Simulation summary

formula  space group  theory  remark  result
P63/mmc Be(0001) on Fm-3m MgO(100)  -  r²SCAN+rVV10 with HSE06 band edges  this method failed a lab check: a barrier's change between two metals on one substrate  φ_Bn 4.31 eV; φ_Bp 2.38 eV
trigonal Sc₂C(011̄1) on cubic ZnS(110)  -  r²SCAN+rVV10 with HSE06 band edges  this method failed a lab check: a barrier's change between two metals on one substrate  φ_Bn 0.719 eV; φ_Bp 2.68 eV
InAs(001) contacted by Ru  -  r²SCAN with HSE06 band edges  this method failed a lab check: a barrier's change between two contacts on one III–V crystal; this method failed a lab check: a barrier's change between two nitrides or other such compounds on Si or Ge  φ_Bn -0.328 eV; φ_Bp 0.577 eV
In₀.₂₅Ga₀.₇₅As₀.₄₃₇₅P₀.₅₆₂₅/AlAsP (P content 62.5%) interface grown on GaAs(001)  -  HSE06 + spin-orbit coupling  -  conduction-band offset (AlAs₀.₃₇₅P₀.₆₂₅ minus In₀.₂₅Ga₀.₇₅As₀.₄₃₇₅P₀.₅₆₂₅) -0.237 eV; valence-band offset (In₀.₂₅Ga₀.₇₅As₀.₄₃₇₅P₀.₅₆₂₅ minus AlAs₀.₃₇₅P₀.₆₂₅) 0.534 eV; theoretical E_g(In₀.₂₅Ga₀.₇₅As₀.₄₃₇₅P₀.₅₆₂₅) 1.60 eV; theoretical E_g(AlAs₀.₃₇₅P₀.₆₂₅) 1.90 eV
Al₂HfNi₂Ta  No. 36  DFT (r2SCAN)  -  largest atomic magnetic moment 0.46 Bohr magnetons; volume magnetization μ_0M 0.18 T; magnitude of the spin polarisation P at the Fermi energy 21 %; lowest energy among non-FM spin configurations, referenced to FM 4 meV per magnetic atom
In₀.₅Ga₀.₅As₀.₅P₀.₅/In₀.₃₇₅Al₀.₅₆₂₅Ga₀.₀₆₂₅As₀.₁₂₅P₀.₈₇₅ interface grown on GaAs(001)  -  HSE06 + spin-orbit coupling  -  conduction-band offset (In₀.₃₇₅Al₀.₅₆₂₅Ga₀.₀₆₂₅As₀.₁₂₅P₀.₈₇₅ minus In₀.₅Ga₀.₅As₀.₅P₀.₅) 0.204 eV; valence-band offset (In₀.₅Ga₀.₅As₀.₅P₀.₅ minus In₀.₃₇₅Al₀.₅₆₂₅Ga₀.₀₆₂₅As₀.₁₂₅P₀.₈₇₅) 0.573 eV; theoretical E_g(In₀.₅Ga₀.₅As₀.₅P₀.₅) 1.32 eV; theoretical E_g(In₀.₃₇₅Al₀.₅₆₂₅Ga₀.₀₆₂₅As₀.₁₂₅P₀.₈₇₅) 2.10 eV
tetragonal TeO₂(100) on a monoclinic In₆S₇(001) substrate  -  r²SCAN+rVV10 with HSE06 band edges  -  valence-band offset (TeO₂ minus In₆S₇) -2.10 eV; conduction-band offset (TeO₂ minus In₆S₇) 1.32 eV
B1 MgO(100)/rhombohedral GeSb₂Te₄(0001)  -  r²SCAN+rVV10  -  interface separation energy 0.323 J/m²; minimum distance across the interface d_min 3.38 Å; interface dipole -0.0824 eV